DFT results

Calculations on intermetallic Y<sub>4</sub>Co<sub>2</sub>NiGa (space group Pmm2) with AM05 (remark: doubtful: it includes the strain energy of another functional's geometry) yield an energy relative to the composition-weighted average of Y<sub>4</sub>Co<sub>3</sub>Ga and Y<sub>4</sub>Ni<sub>3</sub>Ga in their Pmm2 forms of 0.457 meV per atom.